DFT results

1. bilayer of GaSe-type GaInS2 (S-Ga-In-S from the bottom) on GaSe in AbbA BaaB stacking, sites lettered from the bottom, anions in capitals, strained to a common lattice: DFT (LDA) (remark: not checked against measurements) valence band maximum with respect to the top-surface vacuum level -6.200 eV, conduction band minimum relative to the top vacuum level -4.746 eV
2. AbBcA BaCcB-stacked bilayer In2S3 (α-In2Se3 structure) with the tetrahedral sides facing outward, under a vertical pressure of 4 GPa, sites lettered from the bottom, anions in capitals: optB86b-vdW (remark: not checked against measurements; a layer's own planes slip at some shifts, so it may keep its form only by symmetry) valence band maximum with respect to the top-surface vacuum level -5.239 eV, conduction band minimum relative to the top vacuum level -4.607 eV
3. bilayer of GaSe-type Ga2SSe (S-Ga-Ga-Se from the bottom) on ZrS2 in AbC BccB stacking, sites lettered from the bottom, anions in capitals, strained to a common lattice: HSE06 on r²SCAN+rVV10 geometries (remark: not checked against measurements) valence band edge vs. the vacuum level above the top surface (at 0.17 of the way along Γ→K) -6.354 eV, VBM weight on layer 1 from the bottom 9 %, VBM weight on layer 2 from the bottom 91 %, E_C(M) − E_vac,top -4.897 eV, proportion of the conduction-band-edge state localised in layer 1 from the bottom 99 %, proportion of the conduction-band-edge state localised in layer 2 from the bottom 1 %